DFT results

Within r²SCAN+rVV10//rev-vdW-DF2, the decomposition step of surface-bound cyclic C(CC)CCHCHCHCH to cyclic C(CC)CCCHCHCH plus adsorbed H on Ru(10-15) (remark: not checked against measurements) is found to have a reaction energy at infinite separation of the adsorbed species of 0.01 eV.
Within optB88-vdW//rev-vdW-DF2, the reaction H2* + Br* → HBr* + H* on Si-terminated TaSi2(10-12) (remark: not checked against measurements) is found to have a reaction energy at infinite separation of the adsorbed species of 0.92 eV.
the reaction Hf(HN(CH3)2)(N(CH3)2)N* → Hf(N(CH3)2)N* + HN(CH3)2* on Hf/N-terminated HfN(100) was studied in optB88-vdW//rev-vdW-DF2 (remark: this method puts whole depositions too far uphill; the program warned about an electronic state), where its reaction energy at infinite separation of the adsorbed species equals 0.22 eV.
Within rev-vdW-DF2//r²SCAN+rVV10, the reaction O-[C3H9Si]* + MoOF4 → O-MoOF3* + [C3H9Si]F at a full inhibitor layer of (dimethylamino)trimethylsilane (bound by SiMe3(NMe2) + H* → SiC3H9* + C2H7N; 2.8 per nm²) on amorphous SiO2 with 4.1 OH per nm² (1.45 nm² cell) (remark: not checked against measurements; one patch of a glass that a learned potential made; the separated products may be too high; the slab has a lower form) is found to have an energy of the separated products relative to the separated reactants of 0.12 eV.
Within r²SCAN+rVV10//rev-vdW-DF2, the reaction Ti(N(CH3)2)N* → Ti(N(CH3)2)* + N* on N/Ti-terminated TiN(100) (remark: this method puts whole depositions too far uphill) is found to have a reaction energy at infinite separation of the adsorbed species of 3.13 eV.
Within optB88-vdW//rev-vdW-DF2, the reaction AlH2I* → AlH2* + I* on Mo(110) (remark: this method puts whole depositions too far uphill; a bond is so stretched that an adsorbate may be little more than its pieces) is found to have a reaction energy at infinite separation of the adsorbed species of -0.20 eV.
Within r²SCAN+rVV10//rev-vdW-DF2, the step in which adsorbed CH3CH(CH3)NC(CH3)(O)NCH(CH3)CH3 and adsorbed O react to give adsorbed CH3CH(CH3)NC(CH3)(O)NC(CH3)CH3 and adsorbed OH on Co(0001) (remark: not checked against measurements) is found to have a reaction energy at infinite separation of the adsorbed species of 0.07 eV.
Within optB88-vdW//rev-vdW-DF2, the reaction Ti(CH3)Cl3* + Si* → Ti(CH3)Cl2* + SiCl* on Si-terminated C54-TiSi2(111) (remark: this method puts whole depositions too far uphill; the surface itself rearranges; a pose that displaces a surface atom is lower) is found to have a reaction energy at infinite separation of the adsorbed species of 0.37 eV.
Within rev-vdW-DF2//r²SCAN+rVV10, the reaction F* + H* → HF(g) (recombinative desorption) at neighbouring atoms of two dimers in one row (Ge-F and Ge-H) on otherwise clean Si(001)-2×1 (2.36 nm² cell) (remark: not checked against measurements; a state with two lone dangling bonds may have a lower, spin-polarized form) is found to have an E_rxn to fully separated products of 1.02 eV, a pre-desorption reaction energy (to adsorbed products) of 0.76 eV and a desorption energy of the gas-phase product of 0.26 eV.
the bond-breaking step that turns adsorbed AlH(CH3)2Cl into adsorbed AlH(CH3)2 plus chlorine adatom on Al/Sc-terminated Al3Sc(111) was studied in RPBE//rev-vdW-DF2 (remark: this method puts whole depositions too far uphill), where its reaction energy at infinite separation of the adsorbed species equals 0.00 eV.
Within rev-vdW-DF2, AlH2I(ads) → AlHI(ads) + H(ads) on the Cu(111) surface (remark: this method puts whole depositions too far uphill; an adsorbate has partly split) is found to have a reaction energy at infinite separation of the adsorbed species of -0.08 eV.
Within r²SCAN+rVV10, the ligand transfer F* + Hacac → acac* + HF, which hands acac to a top Zr atom (originally bonded to 5 F and 3 O) on F-covered monoclinic ZrO2(-111), 18.0 F atoms/nm² (cell area 1.33 nm²) (remark: not checked against measurements; other bonds change too; the starting site has a lower form; the surface is metastable, as it has a lower form) is found to have a net reaction energy including product desorption, relative to the separated reactants of -0.17 eV, a final-state energy before desorption, relative to the separated reactants of -0.97 eV and a desorption energy of the volatile product of 0.80 eV.
Within rev-vdW-DF2, the reaction W((CH3)3CN)2(N(CH3)2)2* → W((CH3)3CN)2(N(CH3)2)* + N(CH3)2* on Si-terminated tetragonal WSi2(112) (remark: this method puts whole depositions too far uphill) is found to have a reaction energy at infinite separation of the adsorbed species of -1.49 eV.
Within RPBE//rev-vdW-DF2, surface decomposition of SiClI3* to SiI3* + Cl* on the Si termination of CoSi2(111) (remark: not checked against measurements) is found to have a reaction energy at infinite separation of the adsorbed species of -0.62 eV.
Within rev-vdW-DF2, the reaction CH3NCH* → CH2NCH* + H* on Al/Ir-terminated IrAl(110) (remark: not checked against measurements) is found to have a reaction energy at infinite separation of the adsorbed species of 0.35 eV.
Al–ligand bond scission in Al(N(CH3)2)3* giving Al(N(CH3)2)2* + N(CH3)2* on the Al/Ni termination of NiAl(110) was studied in RPBE//rev-vdW-DF2 (remark: this method puts whole depositions too far uphill), where its reaction energy at infinite separation of the adsorbed species equals 0.41 eV.